{"compound": "Pb2FeNbO6", "space_group": "I4/mmm", "method": "r2SCAN meta-GGA", "remark": "not the ground state", "electronic density of states near the Fermi level (within about 0.4 eV) [states/eV per atom]": 0.007, "maximum spin magnetic moment on a single atom [Bohr magnetons]": 4.077, "lab value": "PbFe0.5Nb0.5O3 (alloy, rhombohedral perovskite, R3): ordered moment 0.8 μB (polycrystal, for Fe, 77 K, neutron diffraction)"}
{"compound": "AsOF", "space_group": "P2₁/c", "method": "DD-r2SCANH", "calculated widest DOS gap near the Fermi level E_F [eV]": 7.123, "calculated energy of the lowest unoccupied state relative to the highest occupied state [eV]": 7.123}
{"compound": "BaAuO₂", "space_group": "P6₃/mmc", "system": "(112̄0)-oriented surface, film thickness 8.4 Å", "method": "MACE-MPA-0 (machine-learned potential)", "γ_surf [J/m2]": 0.41}
{"compound": "BaSrPd₂P₂", "space_group": "P3̄m1", "system": "(112̄0)-oriented surface, film thickness 8.3 Å", "method": "WC", "calculated E_gap [eV]": 0.00}
{"compound": "Cd₃ZnS₄", "space_group": "Amm2", "system": "point defect V_Cd× (site 1 of 2), periodic cell with 32 atoms", "method": "DFT-LDA", "total magnetic moment per cell [Bohr magnetons]": 0.000, "maximum spin magnetic moment on a single atom [Bohr magnetons]": 0.000}
{"compound": "GdLuO₃", "space_group": "Pnma", "system": "(001)-oriented surface, film thickness 8.4 Å", "method": "HSE06 hybrid DFT", "total magnetic moment per atom [μB/atom]": 1.40}
{"compound": "Sc₃VRu₄", "space_group": "P4/mmm", "system": "point defect Ta_Sc (14-fold site), substitution level 1/12", "method": "rev-vdW-DF2", "electronic density of states near the Fermi level (within about 0.4 eV) [states/eV per atom]": 0.546}
{"compound": "MoAl₅", "space_group": "R3̄c", "system": "point defect Zn_Mo, 12.5% Zn doping", "method": "r2SCAN meta-GGA", "unit-cell parameter a [Å]": 4.895, "c [Å]": 26.44, "mean distance between the dopant and its 12 nearest neighbours [Å]": 2.818, "ΔV_atom/V_atom [%]": 0.591}
{"compound": "CoCuP", "space_group": "P4/nmm", "method": "HSE06 hybrid DFT", "electronic density of states near the Fermi level (within about 0.4 eV) [states/eV per atom]": 0.289}
{"compound": "Ti₂Mo₃Si₄", "space_group": "P2₁/c", "system": "(010)-oriented surface, film thickness 13.2 Å", "method": "HSE06 hybrid DFT", "calculated E_gap [eV]": 0.00}
{"compound": "Cs₂TiF₆", "space_group": "Fm3̄m", "system": "(110)-oriented surface, film thickness 12.7 Å", "method": "r2SCAN+D3(BJ)-ATM+SOC", "calculated E_gap [eV]": 5.35}
{"compound": "Y₆In₃O₂", "space_group": "I4/mmm", "system": "(101)-oriented surface, film thickness 9.1 Å", "method": "GGA-PBEsol", "calculated E_gap [eV]": 0.00}
{"compound": "avogadrite (KBF₄)", "space_group": "Pnma", "system": "(100)-oriented surface, film thickness 8.6 Å", "method": "rev-vdW-DF2", "ionization potential (IP) [eV]": 8.50}
{"compound": "Hf₆Al₂N", "space_group": "Fm3̄m", "system": "(111)-oriented surface, film thickness 20.1 Å", "method": "TM", "electronic density of states near the Fermi level (within about 0.2 eV) [states/eV per atom]": 0.967}
{"compound": "Ca5Hg3", "space_group": "Fmmm", "system": "In substituting for Hg (9-fold site), 1 in 12", "method": "AM05", "remark": "doubtful: it includes the strain energy of another functional's geometry", "substitution energy [eV]": 0.27}
{"compound": "WSiGe", "space_group": "Amm2", "method": "r2SCAN meta-GGA", "electronic density of states near the Fermi level (within about 0.4 eV) [states/eV per atom]": 0.337}
{"compound": "CoNiSn₄", "space_group": "R3̄m", "method": "GGA-PBEsol", "enthalpy of formation [eV atom⁻¹]": -0.19}
{"compound": "CsTlF₂", "space_group": "C2/m", "system": "(001)-oriented surface, film thickness 16.2 Å", "method": "vdW-DF3-opt1", "electron affinity χ [eV]": 2.01}
{"compound": "Fe₃Ir₈", "system": "(100)-oriented film, ~8 Å slab cut parallel to {510} of the cubic parent structure, with Pt occupying the outermost Ir sites", "method": "GGA-PBEsol", "vacuum work function [eV]": 5.20}
{"compound": "Sr2ScIr4Ge3", "space_group": "P-4m2", "system": "In substituting for Ge (4-fold site), 1 in 12", "method": "GGA-PBEsol", "electronic density of states near the Fermi level (within about 0.4 eV) [states/eV per atom]": 0.389}
{"compound": "HfTiAl₂", "space_group": "P4/mmm", "system": "point defect Ti_Hf×, periodic cell with 32 atoms", "method": "r2SCAN+SOC", "electronic density of states near the Fermi level (within about 0.4 eV) [states/eV per atom]": 0.747}
{"compound": "CsCaBr₃", "space_group": "Cmcm", "system": "point defect Tl_Cs, substitution level 1/6", "method": "DSH", "remark": "doubtful: the step to a band edge, which was taken from another method's bands, may not hold here", "calculated widest DOS gap near the Fermi level E_F [eV]": 7.312, "calculated energy of the lowest unoccupied state relative to the highest occupied state [eV]": 7.312}
{"compound": "NbW₃S₇Te", "space_group": "P3m1", "system": "point defect N_S (site 4 of 7), substitution level 1/21", "method": "r2SCAN+D3(BJ)", "substitution energy [eV]": 1.85}
{"compound": "Ba4LiAg3Cu4As8", "space_group": "I-42m", "method": "GGA-PBEsol", "bulk elastic modulus [GPa]": 73}
{"compound": "Mo3S4", "space_group": "R-3", "system": "C substituting for S (4-fold site), 1 in 16", "method": "HSE06 hybrid DFT", "remark": "doubtful: the cell isn't fully relaxed", "calculated energy of the lowest unoccupied state relative to the highest occupied state [eV]": 0.157}
{"compound": "Cu₃VS₂Se₂", "space_group": "Cmm2", "method": "HSE06 hybrid DFT", "calculated E_gap [eV]": 1.83}
{"compound": "GdCuO₂", "system": "(112̄0)-oriented film, slab thickness of about 7 Å, indexed in the ordered cell, Gd atoms nearest the surface replaced with Ga", "method": "HSE06 hybrid DFT", "ionization potential (IP) [eV]": 6.07}
{"compound": "Y₄RhNi", "space_group": "C2/c", "system": "(110)-oriented surface, film thickness 12.4 Å", "method": "HSEsol", "vacuum work function [eV]": 3.29}
{"compound": "NaCaLuH6", "space_group": "P-6", "system": "neutral H vacancy (10-fold site), 27-atom cell", "method": "AM05", "calculated widest DOS gap near the Fermi level E_F [eV]": 1.920, "calculated energy of the lowest unoccupied state relative to the highest occupied state [eV]": 0.643}
{"compound": "Cd₃Zn₃S₄Te₂", "space_group": "P3m1", "system": "point defect Sb_Te (site 2 of 2), substitution level 1/8", "method": "rMS-RPBEl", "remark": "doubtful: the moment doesn't fit the electron count, so bands are partly filled on this k-mesh", "calculated widest DOS gap near the Fermi level E_F [eV]": 0.209, "calculated energy of the lowest unoccupied state relative to the highest occupied state [eV]": 0.000}
{"compound": "Ca₅Mg₄Y", "space_group": "P4/mmm", "method": "vdW-DF3-opt1", "remark": "doubtful: it includes the strain energy of another functional's geometry", "enthalpy of formation [eV atom⁻¹]": -0.04}
{"compound": "SrCaMnSe3", "space_group": "Cmcm", "system": "I substituting for Se (6-fold site), 1 in 18", "method": "r2SCAN+rVV10", "remark": "not the ground state; doubtful: it includes the strain energy of another functional's geometry", "substitution energy [eV]": 1.88}